Calculated properties

[r2SCAN+rVV10] Zr3TaS8 (R-3m): optical reflectivity R at 450 nm = 39 %, optical reflectivity R at 550 nm = 38 %, optical reflectivity R at 633 nm = 34 %, optical reflectivity R at 650 nm = 33 %